Crystal, Space group, System, Method, Remark, Result
Mg6IrCu2, No. 164, -, DFT-PBEsol, -, wavenumber of the lowest-lying optical phonon at the Brillouin zone centre (negative if imaginary) 57.24 1/cm
B2NP, R3m, -, DFT-PBEsol, -, wavenumber of the lowest-lying optical phonon at the Brillouin zone centre (negative if imaginary) 190.9 1/cm
Ca2Bi2O7, No. 12, lattice fixed to that of Ca2V2O7, DFT-r2SCAN, -, wavenumber of the lowest-lying optical phonon at the Brillouin zone centre (negative if imaginary) -104.4 1/cm
A15 Cr3Ir, -, -, DFT-PBEsol, -, wavenumber of the lowest-lying optical phonon at the Brillouin zone centre (negative if imaginary) 99.68 1/cm
Mg2ZnHgS4, P-42m, -, DFT-HSE06, -, wavenumber of the lowest-lying optical phonon at the Brillouin zone centre (negative if imaginary) 49.21 1/cm
RhCu2In, No. 123, -, MACE-MPA-0 (machine-learned potential), -, wavenumber of the lowest-lying optical phonon at the Brillouin zone centre (negative if imaginary) 104.8 1/cm
ordered Hf0.5Zr0.5BiS, No. 44, -, DFT-r2SCAN, -, wavenumber of the lowest-lying optical phonon at the Brillouin zone centre (negative if imaginary) -101.5 1/cm
Hf5Te, No. 12, -, DFT-PBEsol, -, wavenumber of the lowest-lying optical phonon at the Brillouin zone centre (negative if imaginary) 62.71 1/cm
ordered BaSr0.5Ca0.5Sb, No. 115, -, HISS, -, wavenumber of the lowest-lying optical phonon at the Brillouin zone centre (negative if imaginary) 38.18 1/cm
Ge6S5Te, C2/m, -, DFT-PBEsol, -, wavenumber of the lowest-lying optical phonon at the Brillouin zone centre (negative if imaginary) -103.4 1/cm
ScNiC2, Amm2, -, SevenNet-l3i5 (machine-learned potential), -, wavenumber of the lowest-lying optical phonon at the Brillouin zone centre (negative if imaginary) 183.4 1/cm
CuSi, No. 71, under an applied pressure of 5 GPa, DFT-r2SCAN, -, wavenumber of the lowest-lying optical phonon at the Brillouin zone centre (negative if imaginary) 98.38 1/cm
ordered Rb0.5K0.5Ba0.5Sr0.5Br3, No. 146, -, DFT-PBEsol, -, wavenumber of the lowest-lying optical phonon at the Brillouin zone centre (negative if imaginary) 39.33 1/cm; one-third of the trace of the high-frequency dielectric tensor 2.778; polarization-averaged long-wavelength refractive index 1.667; Δn (ne − no) -0.009
CuPd2Sn, No. 225, -, DFT-HSE06, -, wavenumber of the lowest-lying optical phonon at the Brillouin zone centre (negative if imaginary) 124.4 1/cm
BaIrSnO6, No. 149, -, MACE-MPA-0 (machine-learned potential), not the ground state, wavenumber of the lowest-lying optical phonon at the Brillouin zone centre (negative if imaginary) 74.81 1/cm
Mn2GeS4, No. 121, lattice fixed to that of Mn2GeSe4, DFT-PBEsol, -, wavenumber of the lowest-lying optical phonon at the Brillouin zone centre (negative if imaginary) 83.93 1/cm
Sr2Ir3Ag, No. 166, -, DFT-PBEsol, -, wavenumber of the lowest-lying optical phonon at the Brillouin zone centre (negative if imaginary) 63.81 1/cm
BaBiO2I, I4mm, -, DFT-r2SCAN, -, wavenumber of the lowest-lying optical phonon at the Brillouin zone centre (negative if imaginary) 52.69 1/cm
B8 barium monoxide, -, -, DFT (LDA), -, wavenumber of the lowest-lying optical phonon at the Brillouin zone centre (negative if imaginary) 88.07 1/cm
AgCuIn2Te4, No. 121, -, PET-OMat-S (machine-learned potential), -, wavenumber of the lowest-lying optical phonon at the Brillouin zone centre (negative if imaginary) 36.31 1/cm; orientation-averaged phonon thermal conductivity at 300 K 2.985 W/mK; phonon thermal conductivity κph in the plane normal to c at 300 K 3.068 W/mK; lattice contribution to the c-axis thermal conductivity at 300 K 2.819 W/mK; lattice thermal conductivity (κxx + κyy + κzz)/3 at 300 K with one isotope per element 2.999 W/mK
Cu2Se, Pn-3m, -, DFT-HSE06, -, wavenumber of the lowest-lying optical phonon at the Brillouin zone centre (negative if imaginary) 31.89 1/cm
W2IrRu, No. 123, -, HSEsol, -, wavenumber of the lowest-lying optical phonon at the Brillouin zone centre (negative if imaginary) 108.3 1/cm
GdSnAl3, No. 107, lattice fixed to that of GdGaAl3, DFT-HSE06, -, wavenumber of the lowest-lying optical phonon at the Brillouin zone centre (negative if imaginary) 62.47 1/cm
TlGaSSe, No. 186, "+3.6% biaxial strain parallel to (0001), zero out-of-plane strain", r²SCAN+D3(BJ), -, wavenumber of the lowest-lying optical phonon at the Brillouin zone centre (negative if imaginary) 14.64 1/cm